compound	space group	case	theory	electrical resistivity due to phonon scattering at 77 K in the Ziman approximation, using r2SCAN with any correction for spin-orbit interaction [μΩ-cm]
Hf₂AlN MAX phase	-	spin-orbit: if heavy	the Boltzmann equation for a metal (r2SCAN, scaled by Ziman's formula, with PBEsol's spin-orbit correction)	2.46
TiWC2	P63/mmc	spin-orbit: if heavy	the Boltzmann equation for a metal (r2SCAN, scaled by Ziman's formula, with PBEsol's spin-orbit correction)	2.33
N6 Ta5	P6₃/mcm, No. 193	-	the Boltzmann equation for a metal (r2SCAN, scaled by Ziman's formula, with PBEsol's spin-orbit correction)	23.32
Hf4InGaC2	R3m	-	the Boltzmann equation for a metal (r2SCAN, scaled by Ziman's formula, with PBEsol's spin-orbit correction)	22.97
Al5 Co3 Fe4 Ir1 Si3	R3m, No. 160	spin-orbit: if heavy	the Boltzmann equation for a metal (r2SCAN, scaled by Ziman's formula, with PBEsol's spin-orbit correction)	0.22
Co3 Ge2 Sn1	P6/mmm, No. 191	spin-orbit: if heavy	the Boltzmann equation for a metal (r2SCAN, scaled by Ziman's formula, with PBEsol's spin-orbit correction)	1.42
V2ReTc	Fm-3m	spin-orbit: if heavy	the Boltzmann equation for a metal (r2SCAN, scaled by Ziman's formula, with PBEsol's spin-orbit correction)	0.99
Hf3 O2	R3̄c, No. 167	spin-orbit: if heavy	the Boltzmann equation for a metal (r2SCAN, scaled by Ziman's formula, with PBEsol's spin-orbit correction)	9.17
Lu4SiAsSe2	I-4m2	spin-orbit: if heavy	the Boltzmann equation for a metal (r2SCAN, scaled by Ziman's formula, with PBEsol's spin-orbit correction)	3.04
As2 Se1 Th2 Y1	Immm, No. 71	spin-orbit: if heavy	the Boltzmann equation for a metal (r2SCAN, scaled by Ziman's formula, with PBEsol's spin-orbit correction)	4.62
Hf1 Mg2 N2	R3̄m, No. 166	spin-orbit: if heavy	the Boltzmann equation for a metal (r2SCAN, scaled by Ziman's formula, with PBEsol's spin-orbit correction)	0.91
P3 Te2 Zr4	P3̄m1, No. 164	spin-orbit: if heavy	the Boltzmann equation for a metal (r2SCAN, scaled by Ziman's formula, with PBEsol's spin-orbit correction)	13.37
RhIr3O8	Cmmm	spin-orbit: if heavy	the Boltzmann equation for a metal (r2SCAN, scaled by Ziman's formula, with PBEsol's spin-orbit correction)	1.17
ZrTaB4	R-3m	-	the Boltzmann equation for a metal (r2SCAN, scaled by Ziman's formula, with PBEsol's spin-orbit correction)	0.67
Ti2SnB	P63/mmc	spin-orbit: if heavy	the Boltzmann equation for a metal (r2SCAN, scaled by Ziman's formula, with PBEsol's spin-orbit correction)	1.49
C3 Hf4	Cmmm, No. 65	spin-orbit: if heavy	the Boltzmann equation for a metal (r2SCAN, scaled by Ziman's formula, with PBEsol's spin-orbit correction)	3.43